Simulation summary

r2SCAN ΔSCF on r2SCAN+rVV10 geometries run on hydroxylated monoclinic HfO2(001), with 7.6 bridging OH per nm², Hf atom (in C6H16HfN2; bonded to 2 N, and to 3 O of the surface) of the adsorbed product of the step O-H* + O-Hf(NEtMe)3* → (O)2Hf(NEtMe)2* + HNEtMe (earlier: Hf(NEtMe)4 binds at O-H and loses NEtMe as HNEtMe), coverage 0.95 per nm² (remark: its lab check passed, but had no case like this; the product may have lower forms; less sure for a transition metal in a compound) finished: core-level Hf 4f7/2 binding-energy shift (relative to the substrate's own line) = -0.55 eV, initial-state part of the Hf 4f7/2 shift (relative to the substrate's own line) = -0.65 eV, final-state (screening) part of the Hf 4f7/2 shift (relative to the substrate's own line) = 0.10 eV
LAK on r2SCAN geometries run on InGaZnO4 in a low-density amorphous state at 5.24 g/cm³, O atom (bonded to 2 Ga and 1 Zn; 3.15 Å from the defect) at an O vacancy (charge +2; the missing O was bonded to 1 In and 2 Ga; nearest metals Ga at 1.9 Å, Ga at 2.2 Å, In at 2.7 Å, Ga at 3.2 Å and Zn at 3.5 Å) (remark: such values missed their lab check; a learned potential made the glass) finished: quadrupole coupling C_Q of ¹⁷O = 3.82 MHz
optB88-vdW//rev-vdW-DF2 run on dissociation of adsorbed cyclo[C(CH2)CHCHCHCH] into cyclo[C(CH2)CCHCHCH]* and H* on Pt(111) (remark: not checked against measurements) finished: reaction energy (each species adsorbed separately) = 0.95 eV
HSE06-D3(BJ)//r2SCAN+rVV10 run on otherwise hydrogen-terminated Si(001) 2x1 surface, reaction SiH2* → Si* + H2(g) (elimination from an adsorbed fragment; the group's H leaves with one of its own H atoms) bridging the two atoms of one dimer (Si and Si), surface supercell of 2.36 nm² (remark: not checked against measurements) finished: reaction energy (to the separated products) = 1.76 eV, reaction energy (to the adsorbed products, before desorption) = 1.70 eV, desorption energy of the gaseous product = 0.06 eV
rev-vdW-DF2 with spin-orbit coupling run on GaSe/Ga2Se3 heterobilayer with polar α-In2Se3-type Ga2Se3, 1×1 stacked on 1×1, lattice mismatch accommodated by straining the polar layer, polarized away from GaSe with its sixfold-coordinated side in contact (remark: not checked against measurements) finished: valence band maximum relative to the vacuum above (at 0.21 of the way from Γ to K) = -5.799 eV, share of the valence band maximum on layer 1 from the bottom = 26 %, share of the valence band maximum on layer 2 from the bottom = 74 %, conduction band minimum relative to the vacuum above (at Γ) = -5.008 eV, share of the conduction band minimum on layer 1 from the bottom = 87 %, share of the conduction band minimum on layer 2 from the bottom = 13 %
r2SCAN+rVV10 run on SiO2 (amorphous, dried, strained exposed Si, 1.4 free OH/nm²), reaction MoCl5 → MoCl4* + Cl* at a full inhibitor layer of butanethiol (bound by BuSH → C4H9S* + H*; 0.7 per nm²), supercell area of 1.45 nm² (remark: not checked against measurements; one patch of a glass that a learned potential made; the slab has a lower form) finished: transition-state energy (relative to the separated reactants) = 0.00 eV, activation barrier (from the adsorbed state) = 0.95 eV, reaction energy (from the separated reactants to the adsorbed products) = -1.32 eV
r2SCAN+rVV10 run on free-standing (101) slab of polar orthorhombic (Pca21) ZrO2 with 8 cation layers, without surface passivation, polar axis along [001] (remark: not checked against measurements; it may have no barrier to the lower form; only metastable) finished: spacing between cation layers 7 and 8 (counted from the polarization's positive face) = 1.608 Å
r2SCAN+rVV10 run on pristine Ru(0001), band of the umbrella of CH3 bonded to Ru and Si (2 modes per cell) at the reacting site before the step Cl* + SiMe3* → SiMe3Cl (earlier: SiMe3Cl dissociates at its bond to Cl), simulation cell of 1.0 nm² (remark: such values missed their lab check in r2SCAN+rVV10) finished: harmonic wavenumber (intensity-weighted mean) = 1306 cm-1, harmonic wavenumber with D in place of H = 992 cm-1
r2SCAN+rVV10 run on HF-adsorbed β-Si3N4(0001) (2.7 HF per nm², starting termination 6.0 F and 6.0 NH per nm²), cell area 1.50 nm² (remark: a rebuilt layer, which a real surface needn't reach) finished: highest occupied level of the slab's upper half (relative to vacuum) = -6.23 eV, lowest unoccupied level of the slab's upper half (relative to vacuum) = -1.09 eV
LDA on r2SCAN+rVV10 geometries run on a vacancy of Pb paired with a vacancy of O at the 180° domain wall on (100) in tetragonal PbTiO3, with a and b clamped to SrTiO3, charge 0, defect at (0, 0, 0) and (-0.5, -0.5, 0) of the non-polar parent's cell, one defect per 65 Å² of wall, wall moving held flat (remark: not checked against measurements; the defect partly reverses its neighbours; may not be converged with the cell's length) finished: barrier for the wall to step through the defect (easier direction) = 0.122 eV, barrier for the wall to step through the defect (harder direction) = 0.233 eV, highest overall climb for the wall to pass the defect (easier direction) = 0.806 eV, highest overall climb for the wall to pass the defect (harder direction) = 0.808 eV
PBE0-D3(BJ)//ωB97X-D3(BJ) run on gas-phase dissociation TiMe3 → TiMe2 + CH3 (remark: not checked against measurements) finished: bond dissociation energy at 0 K = 2.67 eV
r²SCAN run on bcc Mo Σ5 (210)[001] symmetrical tilt grain boundary with Al impurity, area per solute atom of 0.89 nm² (remark: only its sign was checked against measurements) finished: Rice-Wang change in the work of separation per solute atom (negative if embrittling) (solute at its most stable site on either fracture surface) = -0.98 eV, change in the work of separation per area (solute at its most stable site on either fracture surface) = -0.18 J/m²
r2SCAN+rVV10 run on AlCl3 adsorbed on GaN(0001), with H on three in four of the top Ga atoms, non-dissociative adsorption, θ = 0.95 nm⁻² (remark: partly dissociated, with a bond stretched by over 18%; the slab has an unscreened polarization field; a bond of the surface opens) finished: shortest bond from adsorbate Cl to surface Ga = 2.30 Å, shortest bond from adsorbate Al to surface H = 1.69 Å, largest change in Al-Cl bond length on adsorption = 0.378 Å
rev-vdW-DF2 run on clean cobalt (0001) surface, ordered monolayer of the sulfonic acid C12H26O3S (R-SO3H → RSO3* + ½ H2, R = dodecyl), grafting density 3.81 molecules/nm², 1 per simulation cell (remark: not checked against measurements; uncertain by about 0.2 μB) finished: change in the ferromagnetic slab's spin moment on coating = 0.1 μB per molecule
r2SCAN+rVV10//rev-vdW-DF2 run on SiI3OC(CH3)(CHC(CH3)(O))_ad → acac_ad + SiI3_ad on RuSi(110) (CsCl prototype, Ru/Si termination), acac: acetylacetonate (remark: not checked against measurements; a lower, chelated state may have been missed) finished: reaction energy (each species adsorbed separately) = -1.16 eV
optB88-vdW//rev-vdW-DF2 run on reaction Ir(CH2CHCH2)3(g) → Ir(s) + 3/2 CH3CHCH2(g) + 3/2 CH2CCH2(g) (remark: this method missed its lab check, putting depositions too far uphill) finished: electronic reaction energy = 0.48 eV, reaction free energy with each gas at 1 bar (200 °C) = -1.47 eV, reaction free energy with each gas at 1 bar (300 °C) = -1.84 eV, reaction free energy with each gas at 1 bar (400 °C) = -2.21 eV
PBEsol run on hydroxyl-covered (0001) face of alpha-Al2O3 with 15.3 bridged OH groups/nm², band of the O-H stretch of hydrogen-bonded OH bonded to two Al (mixed with the O-H stretch of weakly hydrogen-bonded OH bonded to two Al; the highest in wavenumber of 3 such; one mode per cell) at the reacting site after the step O-H* + SiMe3Cl → O-SiMe3* + HCl, simulation cell of 1.4 nm² (remark: not checked against measurements; the product may have lower forms) finished: infrared intensity (per cell, field normal to the surface) = 140 km/mol
rev-vdW-DF2 run on IrSi [Pnma, #62], (201) face, outer planes as cut: IrSi/Ir/Si/Si at depths of 0.0/0.2/0.6/0.9 Å, axes: 5.6 × 3.3 × 6.3 Å (remark: not checked against measurements) finished: surface energy = 2.55 J/m²
r2SCAN+rVV10 run on perovskite SrTiO3 with 4 Sr replaced by Ca in a supercell of 8 formula units, one quasi-random cell, (001) film at 0% biaxial strain, space group Pm (remark: not checked against measurements; for one orientation of the dopants) finished: largest displacement of O from its ideal site = 0.39 Å
harmonic transition-state theory on rev-vdW-DF2 run on CH2C* + O* → CHC* + OH* on Rh(111) (remark: this method missed its lab check on barriers) finished: log10 of the forward rate constant in s⁻¹ (200 °C, per site at unit coverages) = -1.7, log10 of the forward rate constant in s⁻¹ (300 °C, per site at unit coverages) = 0.9, log10 of the forward rate constant in s⁻¹ (400 °C, per site at unit coverages) = 2.8, log10 of the backward rate constant in s⁻¹ (300 °C, per site at unit coverages) = 5.4
r2SCAN ΔSCF on r2SCAN+rVV10 geometries run on clean TiN(100), surface Ti atom (bonded to 5 N and H; 0.1 Å below the adsorbate-free surface's top heavy atom) beside intact adsorbed SiHCl3, adsorbate coverage of 0.86 per nm² (remark: its lab check passed, but had no case like this; its calibration, in a metal, may not carry over; at best metastable, as a reacted form is lower) finished: core-level Ti 2p3/2 binding energy (from the Fermi level, calibrated to one measured line) = 454.71 eV